DFT results

According to vdW-DF-cx, a (001)-oriented film of SrCo4Ge6 (about 8 Å thick (on the ordered crystal's own axes)) has an E_vac − E_VBM of 4.4 eV.
According to DFT (r2SCAN), a (10-11)-oriented film of Rb2HfCl6 (about 12 Å thick ({111} on the underlying cubic axes), with Cs for the outermost Rb) has an E_vac − E_VBM of 7.0 eV.
According to DFT (r2SCAN), the (110) surface of In2AlP3 (Cmc21) (4.0 Å film) has an E_vac − E_VBM of 5.9 eV.
According to DFT (PBEsol), a neutral Te vacancy (VTe) (site 7 of 9) in a sheet of Bi3InSb2Te9 (30-atom cell) has an E_vac − E_VBM of 4.8 eV.
At the HISS+SOC level, the (11-20) surface of K2PbSnAs2 (P3m1) (6.3 Å film) shows an E_vac − E_VBM of 3.7 eV.
According to DFT (LDA), the (10-11) surface of Cs2Sb2Al2O7 (P-3m1) (8.7 Å film) has an E_vac − E_VBM of 4.9 eV.
At the HISS level, the (010) surface of BaCuSbSe3 (P21/m) (8.2 Å film) shows an E_vac − E_VBM of 4.9 eV.
At the hybrid DFT (HSE06) level, an ultrathin sheet of PbClI (P3m1) (3 layers) (remark: doubtful) shows an E_vac − E_VBM of 7.0 eV.
According to DFT (r2SCAN), the (100) surface of KNaNbOF5 (P4/nmm) (11.9 Å film) has an E_vac − E_VBM of 8.4 eV.
At the DFT (r2SCAN) level, a neutral Cl-on-Co antisite in a sheet of CoCl3 (32-atom cell) shows an E_vac − E_VBM of 7.1 eV.
At the rVV10 level, an ultrathin sheet of Pt4S2Se3Te3 (Cm) (1 layer) (remark: doubtful) shows an E_vac − E_VBM of 4.4 eV.
At the PBEsol+D3(BJ) level, the (110) surface of Cs2KInCl6 (Fm-3m) (15.4 Å film) shows an E_vac − E_VBM of 6.4 eV.
According to BEEF-vdW, the (100) surface of Cd2Zn3S2Se3 (Imm2) (8.0 Å film) has an E_vac − E_VBM of 6.0 eV.
At the HSEsol level, the (010) surface of Sc2Te3 (C2/m) (6.1 Å film) shows an E_vac − E_VBM of 5.3 eV.
At the HSEsol level, the (100) surface of BaZnOS (Pca21) (6.2 Å film) shows an E_vac − E_VBM of 4.9 eV.
According to DFT (r2SCAN), the (110) surface of ordered PbS0.6Se0.4 (I4/mmm) (9.0 Å film) has an E_vac − E_VBM of 4.6 eV.
At the rVV10 level, an ultrathin sheet of Sn2InSbSe5 (Cmc21) (2 layers) shows an E_vac − E_VBM of 4.7 eV.
At the DFT (r2SCAN) level, the (100) surface of Ga4AlN3P2 (C2) (15.4 Å film) shows an E_vac − E_VBM of 5.6 eV.
According to hybrid DFT (HSE06), the (100) surface of Be3ZnO4 (I-42m) (8.0 Å film) has an E_vac − E_VBM of 7.6 eV.
At the DFT (r2SCAN) level, a (11-20)-oriented film of HgBiAs (about 8 Å thick, with Cd for the outermost Hg) shows an E_vac − E_VBM of 4.2 eV.
At the DFT (PBEsol) level, the (010) surface of InAl2P2As (Cm) (8.0 Å film) shows an E_vac − E_VBM of 5.5 eV.
At the vdW-DF-C09 level, the (100) surface of ordered Mg0.75Zn0.25O (Imm2) (7.0 Å film) shows an E_vac − E_VBM of 5.1 eV.
At the r2SCAN+rVV10 level, the (010) surface of Cd3Se2Te (Cc) (11.4 Å film) shows an E_vac − E_VBM of 5.8 eV.
According to HLE17, the (010) surface of ordered InP0.5As0.5 (Pmc21) (7.3 Å film) has an E_vac − E_VBM of 6.1 eV.